DFT results

Mo2N in I41/amd, #141, Ag diffusion via vacancies, substitutional on the Mo site, paired with V_Mo; DFT-r2SCAN; q_Bader(Ag) at the transition state: -0.02 e; magnetic moment of Ag at the transition state: 0.03 Bohr magnetons; defect relaxation volume in the saddle-point configuration: 5.0 Å3; d_min(Ag-N) at the TS: 2.23 angstrom; d_min(Ag-Mo) at the TS: 2.59 angstrom
one Ag atom on free-standing pristine monolayer 1H-MoS2, at 6% biaxial tension, where it lands; r2SCAN+rVV10; net atomic charge of Ag from Bader analysis: 0.56 e; closest Ag–S distance: 2.56 angstrom; closest Ag–Mo distance: 3.10 angstrom
MoN in Pnma, Ag migration by the interstitial mechanism, axes b < c < a; DFT-r2SCAN; q_Bader(Ag) at the transition state: 0.39 e; magnetic moment of Ag at the transition state: 0.0 Bohr magnetons; defect relaxation volume in the saddle-point configuration: 27.5 Å3; d_min(Ag-N) at the TS: 2.02 angstrom; d_min(Ag-Mo) at the TS: 2.33 angstrom
Pt in Fm-3m, Ag on Pt's site at the intrinsic stacking fault on (111); DFT-r2SCAN; Bader charge of Ag at the site nearest the fault plane: 0.31 e; shortest interatomic distance from Ag at the site adjacent to the fault plane (closest site): 2.803 angstrom; silver Bader net charge away from the fault (bulk-like site): 0.32 e; dNN(Ag) far from the fault: 2.793 angstrom; relaxation volume far from the fault: 1.2 Å3
W in Im-3m, #229, Ag_W at the unstable stacking fault along the 1/2[11-1] slip path on (112); DFT-r2SCAN; Bader charge of Ag at the site nearest the fault plane: -0.55 e; shortest interatomic distance from Ag at the site adjacent to the fault plane (closest site): 2.721 angstrom; silver Bader net charge away from the fault (bulk-like site): -0.51 e; dNN(Ag) far from the fault: 2.787 angstrom; relaxation volume far from the fault: 1.0 Å3
Mo in Im-3m, #229, Ag diffusion via vacancies, substitutional on the Mo site, paired with V_Mo; DFT-r2SCAN; q_Bader(Ag) at the transition state: -0.54 e; magnetic moment of Ag at the transition state: 0.0 Bohr magnetons; defect relaxation volume in the saddle-point configuration: -5.0 Å3; d_min(Ag-Mo) at the TS: 2.71 angstrom
one Ag atom on free-standing pristine monolayer 1H-WS2, where it lands; r2SCAN+rVV10; net atomic charge of Ag from Bader analysis: 0.20 e; μ_Ag (Hirshfeld): 0.53 Bohr magnetons; net spin moment: 1 Bohr magnetons; closest Ag–S distance: 2.77 angstrom
Al in Fm-3m, #225, cleavage along a (111) plane doped with Ag at Al sites, Ag in the uncleaved crystal, Ag areal density 3.63 nm⁻², i.e. 1 per 4 primitive 2D cells, uncharged cell, interlayer spacing 2.30 Å at the cut; DFT-r2SCAN; q_Bader(Ag): -1.19 e; nearest Ag–Al separation: 2.82 angstrom; expansion perpendicular to the sheet: 0.04 angstrom